Calculated properties

Crystal  Symmetry  Case  Functional  Result
stannite Cu2ZnGeSe4  I-42m  Pb substituting for Cu, 12.5% Pb  PBEsol+D3(BJ)  calculated energy gap between occupied and unoccupied states 0.000 eV
Br4Nb2S3Se  Cm, monoclinic  nanosheet, layer count 3  rVV10  calculated VBM–CBM gap 1.2 eV
NiSi4Ta3  Pm, monoclinic  -  PBEsol  DOS near EF (about ±0.4 eV) 0.434 states/eV per atom
(010) CaF4Pb surface  P21/m, monoclinic  3.8 Å thick  HSE06@PBE  calculated VBM–CBM gap 6.5 eV